First-principles data

With AMSET without the carriers' screening of phonons (r2SCAN's bands fitted to HSE06's, with spin-orbit coupling), we obtain for Sn3GeSe4 (Pm) (temperature: 900, bands: hse06, carriers: electrons, doping: 19) an electron mobility at 900 K (AMSET) of 46 cm² V⁻¹ s⁻¹, a second-best-axis μ$_n$ at 900 K computed with AMSET of 43 cm² V⁻¹ s⁻¹, a ratio of POP to total scattering rate for electrons in the pristine crystal at T = 900 K of 92 %, an intrinsic electron–polar-phonon scattering rate at 900 K of 111.9 per ps, an electron drift mobility μ computed using AMSET at a carrier density of 10¹⁹ cm⁻³ and 900 K of 44 cm² V⁻¹ s⁻¹ and an n-type electrical conductivity from AMSET at a carrier density of 10¹⁹ cm⁻³ and T = 900 K of 70 S/cm.
Calculations on Ag$_2$ZnO$_2$ (C2/c, No. 15) with AMSET without the carriers' screening of phonons (r2SCAN's bands fitted to HSE06's, with spin-orbit coupling) yield an electron mobility at 900 K (AMSET) of 20 cm² V⁻¹ s⁻¹, an n-type PF_max at 900 K calculated with AMSET of 6.5 μW/(cm K²), an n-type Seebeck coefficient S (10¹⁹ cm⁻³, 900 K, AMSET) of -345 μV/K, a zT_max (n-type, 900 K, assumed κ$_{lat}$) of 0.43, a second-best-axis μ$_n$ at 900 K computed with AMSET of 19 cm² V⁻¹ s⁻¹ and an intrinsic electron–polar-phonon scattering rate at 900 K of 162.0 per ps.
With AMSET without the carriers' screening of phonons (r2SCAN's bands fitted to HSE06's, with spin-orbit coupling), we obtain for AlPTe$_4$ (P-42c, No. 112) (temperature: 900, bands: hse06, carriers: electrons, doping: 19) an electron mobility at 900 K (AMSET) of 11 cm² V⁻¹ s⁻¹, a second-best-axis μ$_n$ at 900 K computed with AMSET of 9 cm² V⁻¹ s⁻¹, a ratio of POP to total scattering rate for electrons in the pristine crystal at T = 900 K of 94 %, an intrinsic electron–polar-phonon scattering rate at 900 K of 233.6 per ps, an electron drift mobility μ computed using AMSET at a carrier density of 10¹⁹ cm⁻³ and 900 K of 10 cm² V⁻¹ s⁻¹ and an n-type electrical conductivity from AMSET at a carrier density of 10¹⁹ cm⁻³ and T = 900 K of 16 S/cm.
Calculations on tetrarooseveltite (BiAsO$_4$) (temperature: 900, bands: hse06, carriers: electrons, doping: 19) with AMSET without the carriers' screening of phonons (r2SCAN's bands fitted to HSE06's, with spin-orbit coupling) yield an electron mobility at 900 K (AMSET) of 2 cm² V⁻¹ s⁻¹, a second-best-axis μ$_n$ at 900 K computed with AMSET of 2 cm² V⁻¹ s⁻¹, a ratio of POP to total scattering rate for electrons in the pristine crystal at T = 900 K of 95 %, an intrinsic electron–polar-phonon scattering rate at 900 K of 769.7 per ps, an electron drift mobility μ computed using AMSET at a carrier density of 10¹⁹ cm⁻³ and 900 K of 2 cm² V⁻¹ s⁻¹ and an n-type electrical conductivity from AMSET at a carrier density of 10¹⁹ cm⁻³ and T = 900 K of 3 S/cm.
With AMSET without the carriers' screening of phonons (r2SCAN's bands fitted to HSE06's, with spin-orbit coupling), we obtain for ScSiTe$_3$ (R-3, No. 148) (temperature: 900, bands: hse06, carriers: electrons, doping: 19) an electron mobility at 900 K (AMSET) of 15 cm² V⁻¹ s⁻¹, a second-best-axis μ$_n$ at 900 K computed with AMSET of 23 cm² V⁻¹ s⁻¹, a ratio of POP to total scattering rate for electrons in the pristine crystal at T = 900 K of 96 %, an intrinsic electron–polar-phonon scattering rate at 900 K of 137.0 per ps, an electron drift mobility μ computed using AMSET at a carrier density of 10¹⁹ cm⁻³ and 900 K of 13 cm² V⁻¹ s⁻¹ and an n-type electrical conductivity from AMSET at a carrier density of 10¹⁹ cm⁻³ and T = 900 K of 21 S/cm.
Calculations on Au$_3$NbTe$_4$ (P-43m, No. 215) (temperature: 900, carriers: electrons, doping: 19) with AMSET, without screening, in r2SCAN with spin-orbit coupling yield an electron mobility at 900 K (AMSET) of 6 cm² V⁻¹ s⁻¹, an n-type Seebeck coefficient S (10¹⁹ cm⁻³, 900 K, AMSET) of -605 μV/K and an n-type PF_max at 900 K calculated with AMSET of 22.2 μW/(cm K²).
With AMSET without the carriers' screening of phonons (r2SCAN's bands fitted to HSE06's, with spin-orbit coupling), we obtain for Sc$_2$O$_3$ (R-3c, No. 167) (temperature: 900, bands: hse06, carriers: electrons, doping: 19) an electron mobility at 900 K (AMSET) of 1 cm² V⁻¹ s⁻¹, a second-best-axis μ$_n$ at 900 K computed with AMSET of 1 cm² V⁻¹ s⁻¹, a ratio of POP to total scattering rate for electrons in the pristine crystal at T = 900 K of 99 %, an intrinsic electron–polar-phonon scattering rate at 900 K of 810.1 per ps, an electron drift mobility μ computed using AMSET at a carrier density of 10¹⁹ cm⁻³ and 900 K of 1 cm² V⁻¹ s⁻¹ and an n-type electrical conductivity from AMSET at a carrier density of 10¹⁹ cm⁻³ and T = 900 K of 1 S/cm.
Calculations on V$_2$O$_5$ (Cc, No. 9) (temperature: 900, bands: hse06, carriers: electrons, doping: 19) with AMSET without the carriers' screening of phonons (r2SCAN's bands fitted to HSE06's, with spin-orbit coupling) yield an electron mobility at 900 K (AMSET) of 2 cm² V⁻¹ s⁻¹, a second-best-axis μ$_n$ at 900 K computed with AMSET of 1 cm² V⁻¹ s⁻¹, a ratio of POP to total scattering rate for electrons in the pristine crystal at T = 900 K of 98 %, an intrinsic electron–polar-phonon scattering rate at 900 K of 583.9 per ps, an electron drift mobility μ computed using AMSET at a carrier density of 10¹⁹ cm⁻³ and 900 K of 2 cm² V⁻¹ s⁻¹ and an n-type electrical conductivity from AMSET at a carrier density of 10¹⁹ cm⁻³ and T = 900 K of 2 S/cm.
Calculations on Si$_2$Te$_3$ (C2/m, No. 12) (temperature: 900, bands: hse06, carriers: electrons, doping: 19) with AMSET without the carriers' screening of phonons (r2SCAN's bands fitted to HSE06's, with spin-orbit coupling) yield an electron mobility at 900 K (AMSET) of 7 cm² V⁻¹ s⁻¹, a second-best-axis μ$_n$ at 900 K computed with AMSET of 9 cm² V⁻¹ s⁻¹, a ratio of POP to total scattering rate for electrons in the pristine crystal at T = 900 K of 78 %, an intrinsic electron–polar-phonon scattering rate at 900 K of 179.3 per ps, an electron drift mobility μ computed using AMSET at a carrier density of 10¹⁹ cm⁻³ and 900 K of 6 cm² V⁻¹ s⁻¹ and an n-type electrical conductivity from AMSET at a carrier density of 10¹⁹ cm⁻³ and T = 900 K of 9 S/cm.
With AMSET without the carriers' screening of phonons (r2SCAN's bands fitted to HSE06's, with spin-orbit coupling), we obtain for Ag$_3$NbSe$_4$ (P-43m, No. 215) (temperature: 900, bands: hse06, carriers: electrons, doping: 19) an electron mobility at 900 K (AMSET) of 6 cm² V⁻¹ s⁻¹, a second-best-axis μ$_n$ at 900 K computed with AMSET of 6 cm² V⁻¹ s⁻¹, a ratio of POP to total scattering rate for electrons in the pristine crystal at T = 900 K of 64 %, an intrinsic electron–polar-phonon scattering rate at 900 K of 104.5 per ps, an electron drift mobility μ computed using AMSET at a carrier density of 10¹⁹ cm⁻³ and 900 K of 4 cm² V⁻¹ s⁻¹ and an n-type electrical conductivity from AMSET at a carrier density of 10¹⁹ cm⁻³ and T = 900 K of 7 S/cm.
With AMSET without the carriers' screening of phonons (r2SCAN's bands fitted to HSE06's, with spin-orbit coupling), we obtain for Cu$_4$CdZnO$_8$ (P2/c, No. 13) an electron mobility at 900 K (AMSET) of 2 cm² V⁻¹ s⁻¹, an n-type PF_max at 900 K calculated with AMSET of 6.2 μW/(cm K²), an n-type Seebeck coefficient S (10¹⁹ cm⁻³, 900 K, AMSET) of -517 μV/K, a zT_max (n-type, 900 K, assumed κ$_{lat}$) of 0.44, a second-best-axis μ$_n$ at 900 K computed with AMSET of 3 cm² V⁻¹ s⁻¹ and an intrinsic electron–polar-phonon scattering rate at 900 K of 385.4 per ps.
With AMSET without the carriers' screening of phonons (r2SCAN's bands fitted to HSE06's, with spin-orbit coupling), we obtain for Bi$_6$PoO$_{12}$ (R-3, No. 148) (temperature: 900, bands: hse06, carriers: electrons, doping: 19) an electron mobility at 900 K (AMSET) of 0.0 cm² V⁻¹ s⁻¹, a second-best-axis μ$_n$ at 900 K computed with AMSET of 0.0 cm² V⁻¹ s⁻¹, a ratio of POP to total scattering rate for electrons in the pristine crystal at T = 900 K of 90 %, an intrinsic electron–polar-phonon scattering rate at 900 K of 1282.8 per ps, an electron drift mobility μ computed using AMSET at a carrier density of 10¹⁹ cm⁻³ and 900 K of 0.0 cm² V⁻¹ s⁻¹ and an n-type electrical conductivity from AMSET at a carrier density of 10¹⁹ cm⁻³ and T = 900 K of 0.00 S/cm.